oxygen vacancy in TiN(001)/m-HfO2(010)/TiN(001) stack with oxygen content raised by 3.7 atoms per nm², 2.0 Å from the outermost atomic plane of the electrode at interface 2, coordinated by 2 Hf and 1 Ti, 9.4×10¹³ cm⁻² by HSE06 (remark: one site in one model; the defect moves or rebonds away from this site; includes another atom's leaving its site) → Bader electrons gained by the electrode from the defect 1.14